Calculated properties

| compound | space group | system | theory | remark | net spin on all the Si atoms [electrons] | net spin on all the Tc atoms [electrons] |
|---|---|---|---|---|---|---|
| diamond cubic Si | Fd-3m | interstitial Tc atom, q = 0, S = 1/2, near-D2d symmetry | HSE06 | sensitive to the k-mesh | 0.48 | 0.52 |